We ran LDA on Ruddlesden–Popper Ba₃Sn₂O₇ (remark: this method missed its lab check) and found that its theoretical band gap is 2.23 eV.